DFT results

formula	space group	theory	adsorption energy of whole CH4 in r2SCAN [eV]
(01-12)-oriented Sr7Sb2O12 surface	R32, No. 155	r2SCAN	-0.27